Computed values

reaction cyclo[CH2CH2CH2CHCH2CH2CHCH]* → cod* + H* on Si-terminated PtSi(011) (axes b < a < c), cod: 1,5-cyclooctadiene by harmonic transition-state theory on RPBE//rev-vdW-DF2 -> log10 of the forward rate constant in s⁻¹ at 200 °C -4.8, log10 of the forward rate constant in s⁻¹ at 300 °C -1.6, log10 of the forward rate constant in s⁻¹ at 400 °C 0.6, base-10 logarithm of the per-site reverse rate constant in s⁻¹ at 300 °C and unit coverages -7.2
the gas-phase reaction [Mo(OiPr)4]2 → 2 Mo(OiPr)4 by a collision-limit estimate on ωB97M-V//PBE0-D3(BJ) (remark: not checked against measurements; a ground state's spin is unsure) -> log10 k∞ (s⁻¹), upper bound, 200 °C 0.7, log10 k∞ (s⁻¹), upper bound, 300 °C 4.5, log10 k∞ (s⁻¹), upper bound, 400 °C 7.2